Simulation summary

Within DFT (PBE), monoclinic InAlNa2Si4O12 [#5] (+2.4% biaxial strain parallel to (001)) is found to have a hole effective mass (harmonic mean over directions) of 3.455 mₑ, an E(ε) − E(0) of 6.223 meV/atom and an average in-plane stress (σxx + σyy)/2 (tensile > 0) of 3.578 GPa.

hexagonal NbTa2N3 [#189] was studied in RPBE, where its electronic DOS in a window of about ±0.2 eV centered on the Fermi energy equals 0.126 states/eV per atom.

Within DFT-LDA, Ti4C3N [Pm-3m] is found to have a volume of 9.6 Å³/atom.

Within rev-vdW-DF2, trigonal NbSn3S5Se3 [#156] is found to have a computed energy gap of 0.00 eV.

orthorhombic ReV2WS8 [#25] was studied in r²SCAN+D3(BJ), where its electronic DOS in a window of about ±0.4 eV centered on the Fermi energy equals 0.258 states/eV per atom.

Within r2SCAN meta-GGA, trigonal VMnAsSb [#156] (under 2 GPa pressure) is found to have an electronic DOS in a window of about ±0.2 eV centered on the Fermi energy of 0.545 states/eV per atom, a mean Fermi velocity ⟨vF⟩ of 3.025 10⁵ m/s, a near-EF spin polarization of 21.33 % and a maximum local spin moment of 3.205 μ_B.

L12 Zn3Nb was studied in DFT (PBEsol), where its electronic DOS in a window of about ±0.2 eV centered on the Fermi energy equals 0.340 states/eV per atom and its mean Fermi velocity ⟨vF⟩ equals 5.555 10⁵ m/s.

Within DFT (PBE), Al3NP2 [P3m1] is found to have a bulk modulus B0 of 97 GPa.